Simulation summary

Compound & Space group & Method & Conduction-band effective mass [m0] \\
\hline
silver copper aluminum oxide AgCuAl$_2$O$_4$ & #187 & PBEsol+U+D3 & 0.67 \\
Cd$_3$HgSTe$_3$ & #6 & mBJ & 0.14 \\